Formula & Space group & System & Method & Remark & Result \\
\hline
SrLaIr & P3m1 & - & HSE06 & - & density of states within about 0.4 eV of the Fermi energy 0.419 states/eV per atom \\
bct In & - & - & HSE06 & - & density of states within about 0.4 eV of the Fermi energy 0.417 states/eV per atom \\
Ca1 Hf3 Pd12 & P4/mmm & - & r²SCAN+SOC & - & density of states within about 0.4 eV of the Fermi energy 0.250 states/eV per atom \\
Zr4Rh4In3Ga & Imm2 & - & MVS & - & density of states within about 0.4 eV of the Fermi energy 0.707 states/eV per atom \\
Hf1 Si2 & C2/c & $\mathrm{Co_{Si}}$ defect (next to 4 Hf and 4 Si), 1 in every 20 substituted & r2SCAN & - & density of states within about 0.4 eV of the Fermi energy 0.313 states/eV per atom \\
Au6 Cu1 & I4/mmm & - & PBEsol & doubtful: the cells may differ in a second way, such as a distortion that only some of them made, so their differences needn't come from the stated change & density of states within about 0.4 eV of the Fermi energy 0.308 states/eV per atom; VRH shear modulus G 29.24 GPa; Hill Young's modulus E$_H$ 83.09 GPa; maximum zone-centre phonon frequency ω$_{max}$ of the modelled cell 200.4 1/cm \\
Ge1 La1 Pt1 Si1 & P2$_1$/m & $\mathrm{As_{Ge}}$ defect, 1 in every 8 substituted & AM05 & - & density of states within about 0.4 eV of the Fermi energy 0.346 states/eV per atom \\
Ag2 Cr2 Ni1 Se6 & C2/m & - & PBEsol & - & density of states within about 0.4 eV of the Fermi energy 0.435 states/eV per atom; maximum atom-resolved spin moment 2.691 μB \\
Mg3Ga & R-3m & neutral Ga vacancy (site 2 of 2), 32-atom cell & PBEsol & - & density of states within about 0.4 eV of the Fermi energy 0.380 states/eV per atom \\
Ti3CuZn2 & P4/mmm & neutral Ti vacancy (next to 4 Cu, 4 Ti and 4 Zn), 24-atom cell & HSE06 & - & density of states within about 0.4 eV of the Fermi energy 0.798 states/eV per atom \\
MgZr3Ru2 & P4/mmm & - & PBEsol & - & density of states within about 0.4 eV of the Fermi energy 0.599 states/eV per atom \\
Ag4 Ga3 La2 Zn1 & P-4m2 & $\mathrm{V_{La}}$ (q = 0) defect, 30-atom supercell & EV93 & - & density of states within about 0.4 eV of the Fermi energy 0.627 states/eV per atom \\
Cu4 Ga2 Mn1 Ti1 & P4/mmm & - & GAM & - & density of states within about 0.4 eV of the Fermi energy 0.366 states/eV per atom; DOS spin polarization near E$_F$ 6.88 %; maximum atom-resolved spin moment 3.868 μB \\
CaAg2Zn2 & I4/mmm & neutral Ag vacancy, 25-atom cell & LDA & - & density of states within about 0.4 eV of the Fermi energy 0.455 states/eV per atom \\
Ge3 Pd1 Sr1 & I4mm & - & optB86b-vdW & - & density of states within about 0.4 eV of the Fermi energy 0.336 states/eV per atom \\
C5 Ta2 Ti2 W1 & R-3m & $\mathrm{V_{Ta}}$ (q = 0) defect, 40-atom supercell & r²SCAN+SOC & - & density of states within about 0.4 eV of the Fermi energy 0.247 states/eV per atom \\